Crystal; Symmetry; Method; Result
InPu₂Br₆; P3̄1m, #162; r2SCAN+U; "mean atoms-in-molecules (AIM) charge on In 0.79 e; mean atoms-in-molecules (AIM) charge on Pu 1.75 e; mean atoms-in-molecules (AIM) charge on Br -0.71 e"
MgPtZn; Amm2, #38; r2SCAN; "mean atoms-in-molecules (AIM) charge on Mg 1.61 e; mean atoms-in-molecules (AIM) charge on Pt -1.67 e; mean atoms-in-molecules (AIM) charge on Zn 0.07 e"
LaMg2In2; I4/mmm; r2SCAN; "mean atoms-in-molecules (AIM) charge on La 1.43 e; mean atoms-in-molecules (AIM) charge on Mg 1.38 e; mean atoms-in-molecules (AIM) charge on In -2.09 e"
Mn2Fe3V(PO4)6; R3; r2SCAN+U; "mean atoms-in-molecules (AIM) charge on Mn 1.64 e; mean atoms-in-molecules (AIM) charge on Fe 2.07 e; mean atoms-in-molecules (AIM) charge on V 2.46 e; mean atoms-in-molecules (AIM) charge on P 3.90 e; mean atoms-in-molecules (AIM) charge on O -1.47 e"
Li₂PuSbS₄; P2/m, #10; r2SCAN; "mean atoms-in-molecules (AIM) charge on Li 0.91 e; mean atoms-in-molecules (AIM) charge on Pu 1.80 e; mean atoms-in-molecules (AIM) charge on Sb 1.29 e; mean atoms-in-molecules (AIM) charge on S -1.23 e"
Tl₂Gd₃Cu₅S₈; Cm, #8; r2SCAN; "mean atoms-in-molecules (AIM) charge on Tl 0.64 e; mean atoms-in-molecules (AIM) charge on Gd 1.86 e; mean atoms-in-molecules (AIM) charge on Cu 0.45 e; mean atoms-in-molecules (AIM) charge on S -1.14 e"
La₂LuSbO₇; Imma, #74; r2SCAN; "mean atoms-in-molecules (AIM) charge on La 2.17 e; mean atoms-in-molecules (AIM) charge on Lu 2.22 e; mean atoms-in-molecules (AIM) charge on Sb 3.06 e; mean atoms-in-molecules (AIM) charge on O -1.37 e"
FeNi₂Ir; P4/mmm, #123; r2SCAN; "mean atoms-in-molecules (AIM) charge on Fe 0.70 e; mean atoms-in-molecules (AIM) charge on Ni 0.05 e; mean atoms-in-molecules (AIM) charge on Ir -0.80 e"